Computed values

r²SCAN ΔSCF on r²SCAN+rVV10 geometries predicts that a surface Cu atom (bonded to 9 Cu, and to N of the adsorbate; 0.2 Å above the adsorbate-free surface's top heavy atom) beside intact adsorbed MeNH2 on clean Cu(111) surface (coverage 1.14 per nm²) (remark: its lab check passed, but had no case like this) has a Cu 2p3/2 binding energy (referenced to the Fermi level, calibrated to one measured line) of 932.50 eV, a ΔE_B(Cu 2p3/2) relative to the substrate line of -0.30 eV, an initial-state contribution to the Cu 2p3/2 core-level shift relative to the substrate peak of -0.18 eV and a core-hole screening contribution to the Cu 2p3/2 BE shift relative to the substrate signal of -0.12 eV.